DFT results

bare, unpassivated (110) RuAl, C atom (in C2H6Al; bonded to 3 H and Al) of reacted AlMe2Cl (split into C2H6Al (on Ru) and Cl (on Al and Ru)), 1.00 nm⁻² coverage by r²SCAN+rVV10 (remark: other products may be lower) -> carbon–hydrogen bond length 1.09 Å, carbon–aluminum bond length 1.95 Å, Δz above the uppermost heavy atom of the adsorbate-free surface 3.8 Å
non-crystalline SiO2 carrying 4.1 OH per nm² of surface, C atom (in C8H20HfN2; bonded to 2 H, N and C; one of 4 alike) of the adsorbed product of the step O-H* + O-Hf(NEt2)3* → (O)2Hf(NEt2)2* + HNEt2 (earlier: Hf(NEt2)4 binds at O-H and loses NEt2 as HNEt2), 0.69 nm⁻² coverage by r²SCAN+rVV10 (remark: one small patch, and a learned potential made the glass; the surface is metastable, as it has a lower form; the product may have lower forms) -> carbon–hydrogen bond length 1.10 Å, carbon–nitrogen bond length 1.46 Å, d(C–C) 1.52 Å, Δz above the uppermost heavy atom of the adsorbate-free surface -0.7 Å
gaseous bis(acetylacetonato)nickel (Ni(acac)2), C atom (bonded to 3 H and C; one of 4 alike), molecule in vacuo by r²SCAN+rVV10 -> carbon–hydrogen bond length 1.09 Å, d(C–C) 1.50 Å
hydroxyl-covered (0001) face of alpha-Al2O3 bearing 15.3 bridged OH groups per square nanometre, C atom (bonded to 3 H and Al; one of 3 alike) of intact adsorbed AlMe3, 0.73 nm⁻² coverage by r²SCAN+rVV10 -> carbon–hydrogen bond length 1.10 Å, carbon–aluminum bond length 2.00 Å, Δz above the uppermost heavy atom of the adsorbate-free surface 2.7 Å